TcThSi (#129); DFT-PBEsol; magnetization M 0.00 μ_B/atom
orthorhombic SiS₂ (#72); r2SCAN+D3; magnetization M 0.00 μ_B/atom
YCaH₄ (#123); DFT-r2SCAN; magnetization M 0.00 μ_B/atom
Hg₃K₂Se₄ (#72); r2SCAN+rVV10; magnetization M 0.00 μ_B/atom
CdLi₂O₂ (#115); r2SCAN+D4; magnetization M 0.00 μ_B/atom
SnH₂·NH₃·H₂O (#4); r2SCAN+rVV10; magnetization M 0.00 μ_B/atom
Ti₂Zr₃Ba₅O₁₅ (#166); DFT-r2SCAN; magnetization M 0.00 μ_B/atom
BeCuPt (#63); DFT-r2SCAN; magnetization M 0.00 μ_B/atom
CsP₂ (#11); r2SCAN+rVV10; magnetization M 0.00 μ_B/atom
OsV (#221); DFT-r2SCAN; magnetization M 0.37 μ_B/atom
CuMoTi₅Ge (#25); DFT-PBEsol; magnetization M 0.00 μ_B/atom
PdRuHf₄ (#123); DFT-PBE; magnetization M 0.00 μ_B/atom
Ge₃SeS₂ (#156); DFT-r2SCAN; magnetization M 0.00 μ_B/atom
La₂Ge (#140); DFT-PBE; magnetization M 0.34 μ_B/atom
NaCs₂AsBr₆ (#225); r2SCAN+rVV10; magnetization M 0.00 μ_B/atom
TaNBr (#59); r2SCAN+rVV10; magnetization M 0.00 μ_B/atom
LuZr3 (Pm-3m); DFT-r2SCAN; magnetization M 0.00 μ_B/atom
AlRbSiTe₄ (#125); r2SCAN+rVV10; magnetization M 0.00 μ_B/atom
SbNTeO₇ (#5); r2SCAN+D4; magnetization M 0.00 μ_B/atom
Hg₃Na (#194); DFT-PBEsol; magnetization M 0.00 μ_B/atom
SnSe (#11); vdW-DF-cx; magnetization M 0.00 μ_B/atom
VTlOF₄ (#5); r2SCAN+rVV10; magnetization M 0.00 μ_B/atom
orthorhombic InS (Pnnm); optB86b-vdW; magnetization M 0.00 μ_B/atom
Na₃H₃O (#8); DFT-r2SCAN; magnetization M 0.00 μ_B/atom